{"formula": "hexagonal Ca6PdBi2", "sg": "P-62m, hexagonal", "case": "(10-10)-oriented surface, 21.7 Å slab", "xc": "HSE", "remark": "doubtful: it includes the strain energy of another functional's geometry", "specific surface energy [J m⁻²]": 0.50}
{"formula": "tetragonal Ti2NbSb", "sg": "P4/mmm, tetragonal", "case": "(110)-oriented surface, 12.2 Å slab", "xc": "rev-vdW-DF2", "remark": "doubtful: it includes the strain energy of another functional's geometry", "specific surface energy [J m⁻²]": 1.56}
{"formula": "orthorhombic ditantalum silicide", "sg": "Pnma, orthorhombic", "case": "(100)-oriented surface, 10.1 Å slab", "xc": "r²SCAN", "specific surface energy [J m⁻²]": 3.38}
{"formula": "tetragonal Pd4P", "sg": "I41/a, tetragonal", "case": "(001)-oriented surface, 11.1 Å slab", "xc": "r²SCAN", "specific surface energy [J m⁻²]": 1.56}
{"formula": "tetragonal Ta2Co2AlSb", "sg": "I-42d, tetragonal", "case": "(110)-oriented surface, 4.1 Å slab", "xc": "r²SCAN", "specific surface energy [J m⁻²]": 2.34}
{"formula": "Zr2CS MAX phase", "sg": "P63/mmc", "case": "(11-20) surface, 5.1 Å film", "xc": "r²SCAN", "specific surface energy [J m⁻²]": 2.29}
{"formula": "rhombohedral MgLaPd2", "sg": "R-3m, rhombohedral", "case": "(11-20)-oriented surface, 9.0 Å slab", "xc": "GGA-PBEsol", "specific surface energy [J m⁻²]": 1.17}
{"formula": "rhombohedral CuGePS", "sg": "R3m, rhombohedral", "case": "(11-20)-oriented surface, 5.6 Å slab", "xc": "r²SCAN", "specific surface energy [J m⁻²]": 0.74}
{"formula": "rhombohedral Pb3Sn2Se4Te", "sg": "R3m, rhombohedral", "case": "(11-20)-oriented surface, 8.6 Å slab", "xc": "PET-MAD-S 1.6 (machine-learned potential)", "specific surface energy [J m⁻²]": 0.23}
{"formula": "WSi", "sg": "P4/nmm", "case": "(100) surface, 11.0 Å film", "xc": "PET-OMat-S (machine-learned potential)", "specific surface energy [J m⁻²]": 2.88}
{"formula": "monoclinic TiV6Mn2", "sg": "C2/m, monoclinic", "case": "(100)-oriented surface, 8.8 Å slab", "xc": "r2SCAN+rVV10", "specific surface energy [J m⁻²]": 3.65}
{"formula": "In5Te2Se2S", "sg": "R3m", "case": "(11-20) surface, 4.2 Å film", "xc": "r²SCAN", "specific surface energy [J m⁻²]": 0.15}
{"formula": "rhombohedral Pd4Ag", "sg": "R-3m, rhombohedral", "case": "(10-11)-oriented surface, 4.8 Å slab", "xc": "HSE", "remark": "doubtful: it includes the strain energy of another functional's geometry", "specific surface energy [J m⁻²]": 1.37}
{"formula": "RbLiRuF6", "sg": "P312", "case": "(11-20) surface, 7.9 Å film", "xc": "r2SCAN+rVV10", "remark": "doubtful: it includes the strain energy of another functional's geometry", "specific surface energy [J m⁻²]": 0.84}
{"formula": "Ca5Pd4Ag", "sg": "P4/mmm", "case": "(101) surface, 6.9 Å film", "xc": "HSE", "remark": "doubtful: it includes the strain energy of another functional's geometry", "specific surface energy [J m⁻²]": 1.03}
{"formula": "SrMgSn", "sg": "Pnma", "case": "(010) surface, 9.7 Å film", "xc": "r²SCAN", "specific surface energy [J m⁻²]": 0.82}
{"formula": "orthorhombic Ti5TaRu6", "sg": "Immm, orthorhombic", "case": "(001)-oriented surface, 19.5 Å slab", "xc": "GGA-PBEsol", "specific surface energy [J m⁻²]": 2.73}
{"formula": "tetragonal SrTe3", "sg": "P-421m, tetragonal", "case": "(100)-oriented surface, 11.6 Å slab", "xc": "PET-OMat-S (machine-learned potential)", "specific surface energy [J m⁻²]": 0.12}
{"formula": "wurtzite AlP", "sg": "P63mc", "case": "(11-20) surface, 15.4 Å film", "xc": "revTPSS", "remark": "doubtful: it includes the strain energy of another functional's geometry", "specific surface energy [J m⁻²]": 0.84}
{"formula": "trigonal InGeO3", "sg": "P-31m, trigonal", "case": "(10-10)-oriented surface, 13.9 Å slab", "xc": "DFT-LDA", "remark": "doubtful: it includes the strain energy of another functional's geometry", "specific surface energy [J m⁻²]": 1.30}
{"formula": "orthorhombic Ca2Au2Cu", "sg": "Immm, orthorhombic", "case": "(100)-oriented surface, 4.2 Å slab", "xc": "r²SCAN", "specific surface energy [J m⁻²]": 0.91}
{"formula": "V9W", "sg": "P21/m", "case": "(010) surface, 8.4 Å film", "xc": "SOGGA", "remark": "doubtful: it includes the strain energy of another functional's geometry", "specific surface energy [J m⁻²]": 2.88}
{"formula": "tetragonal NaBeP", "sg": "P4/nmm, tetragonal", "case": "(100)-oriented surface, 13.1 Å slab", "xc": "PBEsol+D3(BJ)", "specific surface energy [J m⁻²]": 1.02}
{"formula": "trigonal Pd2AuCuSn4", "sg": "P-3m1, trigonal", "case": "(10-10)-oriented surface, 10.7 Å slab", "xc": "PET-MAD-S 1.6 (machine-learned potential)", "specific surface energy [J m⁻²]": 0.84}
{"formula": "hexagonal Ni3Sn", "case": "(10-10)-oriented surface, 13.6 Å slab", "xc": "GGA-PBEsol", "specific surface energy [J m⁻²]": 1.59}
{"formula": "trigonal SrMg5P4", "sg": "P-3m1, trigonal", "case": "(11-20)-oriented surface, 6.3 Å slab", "xc": "HISS", "remark": "doubtful: it includes the strain energy of another functional's geometry", "specific surface energy [J m⁻²]": 0.98}
{"formula": "LaVO4", "sg": "I41/a", "case": "(001) surface, 5.9 Å film", "xc": "r2SCAN+SOC", "remark": "doubtful: it includes the strain energy of another functional's geometry", "specific surface energy [J m⁻²]": 0.70}
{"formula": "Pd8Cu2In", "sg": "C2/m", "case": "(100) surface, 13.2 Å film", "xc": "SOGGA", "remark": "doubtful: it includes the strain energy of another functional's geometry", "specific surface energy [J m⁻²]": 2.02}
{"formula": "monoclinic ordered Cd0.5Zn0.5Se0.5Te0.5", "sg": "Cc, monoclinic", "case": "(010)-oriented surface, 4.3 Å slab", "xc": "optB88-vdW", "remark": "doubtful: it includes the strain energy of another functional's geometry", "specific surface energy [J m⁻²]": 0.37}
{"formula": "monoclinic Au4Sn2Bi3", "sg": "C2/m, monoclinic", "case": "(110)-oriented surface, 7.9 Å slab", "xc": "WC", "remark": "doubtful: it includes the strain energy of another functional's geometry", "specific surface energy [J m⁻²]": 0.54}
{"formula": "tetragonal Nb8Sn", "sg": "I4/mmm, tetragonal", "case": "(100)-oriented surface, 9.8 Å slab", "xc": "r²SCAN", "specific surface energy [J m⁻²]": 2.62}
{"formula": "RuRh4Al5", "sg": "P4/mmm", "case": "(110) surface, 4.2 Å film", "xc": "PET-MAD-S 1.6 (machine-learned potential)", "specific surface energy [J m⁻²]": 2.28}